formula & space group & system & functional & remark & strain energy [meV per atom] \\
\hline
In$_5$GaSb$_6$ & Pm & -1.2% [010] uniaxial strain & PBEsol & doubtful & 0.567 \\